{"formula": "Ga4GeSb2Se", "sg": "No. 121", "xc": "phonons at Γ and the response to a field (r²SCAN)", "static dielectric constant used in AMSET": 17.7, "effective POP energy [meV]": 24}
{"formula": "Cd2MgSe3", "sg": "No. 36", "case": "temperature: 600, bands: hse06, carriers: electrons, doping: 19", "xc": "phonons at Γ and the response to a field (r²SCAN+rVV10)", "static dielectric constant used in AMSET": 8.4, "effective POP energy [meV]": 27}